Ag2TiTe3O12 [C2/m, No. 12] | r²SCAN + spin-orbit coupling | spin splitting of the valence band: 0.00 meV | linear-in-k valence-band spin-splitting parameter: 0.00 eV Å | conduction-band spin splitting: 0.00 meV | k-linear conduction-band spin-splitting coefficient: 0.00 eV Å